Simulation summary

Within r2SCAN+rVV10, trichloro(cyclopentadienyl)hafnium adsorbed on a full inhibitor layer of (dimethylamino)trimethylsilane (bound by SiMe3(NMe2) → SiC5H14N* + ½ H2; 2.0 per nm²), less one molecule per cell, on bare W(110) (1.48 nm² cell) is found to have a shortest distance from the molecule's Cl to the surface's W of 2.55 Å, a shortest distance from the molecule's Hf to the surface's W of 2.87 Å, a height of the precursor's Hf above the undisturbed layer's top heavy atom of -2.4 Å and a net Bader charge of the adsorbed molecule of -0.85 e.